CsRb4Br5 in I4/mmm, (001) surface, 17.3 Å film
functional: GGA-PBEsol
electron affinity: 1.60 eV

In5NP2Sb2 in R3m, (11-20) surface, 6.3 Å film
functional: r²SCAN
remark: doubtful: the cells may differ in a second way, such as a distortion that only some of them made, so their differences needn't come from the stated change
electron affinity: 4.33 eV

W2Se3Te in Pm, sheet, 1 layer
functional: HSE12s
remark: doubtful: this k-mesh is coarse for a metal
electron affinity: 5.19 eV

monoclinic La₄N₂O₃ (010) surface in C2/m, t_film = 5.5 Å
functional: EV93
electron affinity: 1.77 eV

SnBeSb₂, thin film exposing the (110) face, approximately 11 Å thick, indexed in the ordered unit cell, with As on the outermost Sb sites
functional: HSE
electron affinity: 4.53 eV

monoclinic AlCs₆Sb₃ (010) surface in P2₁/m, t_film = 6.4 Å
functional: HSE
electron affinity: 1.32 eV

HgZn2Te3 in P3m1, (11-20) surface, 8.8 Å film
functional: GGA-PBEsol
electron affinity: 3.81 eV

InSbSe3 in Cmc21, sheet, 1 layer
functional: TM
electron affinity: 4.60 eV

trigonal Bi₂Hg (112̄0) surface in P3̄m1, t_film = 9.0 Å
functional: r²SCAN
electron affinity: 3.62 eV

β-CrRbCl₃ (100) surface in C2/m, t_film = 12.0 Å
functional: r2SCAN+rVV10
remark: not the ground state
electron affinity: 2.85 eV

monoclinic TeS₂ in C2, ultrathin sheet, 4 layers thick
functional: r2SCAN+D3(BJ)
electron affinity: 3.98 eV

rhombohedral ScYO₃ (101̄1) surface in R3̄, t_film = 13.6 Å
functional: GGA-PBEsol
electron affinity: 1.47 eV

CsPbAs in R3m, (010) surface, 19.6 Å film
functional: r2SCAN+rVV10
electron affinity: 2.40 eV

monoclinic GaInSe₃ in P2₁/m, ultrathin sheet, 3 layers thick
functional: HSE12
remark: doubtful
electron affinity: 4.11 eV

monoclinic Sn₃TiS₃Se₅ in Pm, ultrathin sheet, 2 layers thick
functional: r2SCAN-L
remark: doubtful
electron affinity: 5.83 eV

ordered W₀.₅Mo₀.₅S₂, ultrathin sheet
functional: SCAN+rVV10
electron affinity: 4.22 eV

BaSI in C2/m, (010) surface, 6.4 Å film
functional: WC
electron affinity: 2.15 eV

CaGeO₃ perovskite (001) surface in Pnma, t_film = 5.3 Å
functional: vdW-DF
electron affinity: 2.47 eV

rhombohedral KBS₂ (101̄1) surface in R3̄c, t_film = 10.7 Å
functional: BEEF-vdW
electron affinity: 2.89 eV

tetragonal HgAg₂Br₄ (101) surface in I4̄2m, t_film = 5.4 Å
functional: HSE
electron affinity: 4.03 eV

Zn2OSe in I-42d, (110) surface, 5.4 Å film
functional: HSE
electron affinity: 3.75 eV

orthorhombic Cu₂MgSiS₂Se₂ (110) surface in Fmm2, t_film = 8.3 Å
functional: r²SCAN
electron affinity: 4.30 eV

beta-SrHN (010) surface, t_film = 5.8 Å
functional: r²SCAN
electron affinity: 1.74 eV

tetragonal GaIn₄As₄Sb (100) surface in I4̄m2, t_film = 8.6 Å
functional: DFT-LDA
electron affinity: 4.20 eV